First-principles data

Compound, Space group, Theory, Bulk modulus [GPa]
monoclinic ordered Sn0.875Ge0.125, Cm, MACE-MPA-0 (machine-learned potential), 40
trigonal Co5Pt2Cu, P3m1, EAM (force field), 187
cubic SnSiO3, Pm-3m, DFT (PBEsol), 222
trigonal Cs2PdC2, P-3m1, r2SCAN+D3(BJ)-ATM, 33